Computed values

B2NP (P-4m2), at a pressure of 6 GPa / r2SCAN-L / calculated direct band gap: 1.526 eV
NiPt2Au9 (C2/m) / r2SCAN meta-GGA / B0: 173 GPa
CdPd5 (Cmmm) / PET-OMat-S (machine-learned potential) / formation enthalpy: -0.18 eV atom⁻¹
PtCoO2 (R-3m), at 5 GPa / SevenNet-l3i5 (machine-learned potential) / atomic volume: 10.4 Å^3/atom